{"formula": "OSG network (SiCOH) of composition Si30C10O55H30 with a third as many CH3 groups as silicon atoms", "case": "one H2O molecule", "xc": "transition-state theory on r2SCAN on r2SCAN+rVV10 geometries", "remark": "not checked against measurements; the glass is a bond-switching model; may hold only below about 10^4 Pa; uncertain by an order of magnitude or more; a real film may be far more permeable; in some cells one of the path's saddles is unconfirmed, so the barrier may be too low, or a lower path may be missing", "log₁₀[P/(mol m⁻¹ s⁻¹ Pa⁻¹)] for the dilute gas at 25 °C, 5-cell median": -18.6}
{"formula": "tetragonal niobium monoarsenide", "sg": "No. 109", "case": "self-supporting film (orientation (100), thickness 0.52 nm), 3 monolayers", "xc": "DFT (r2SCAN)", "remark": "this method missed its lab check on elements' work functions; magnetic here, unlike the bulk, perhaps spuriously", "Φ [eV]": 4.57}